With DFT-r2SCAN, we obtain for rhombohedral Sc₆WN₈ (R3̄m) a density of 5.10 g/cm³, an energy above competing phases of 66 meV/atom and a cohesive energy of 6.46 eV/atom. With DFT-r2SCAN, we obtain for the (100) surface of Zn24Cr7UN32 (Cm) (no spin) a surface energy of 1.29 J/m².